Ni4AgIn [F-43m], gold substitutional on nickel, site fraction 1/16 | optB88-vdW (remark: not the ground state; doubtful: it includes the strain energy of another functional's geometry) | ΔE_sub 0.32 eV